PtNb2S6 (No. 1)
functional: rev-vdW-DF2
density of electronic states g(E) within roughly 0.4 eV on either side of the Fermi level: 0.395 states/eV per atom
relative energy E_rel (reference: C2/m ordering): -4.310 meV per atom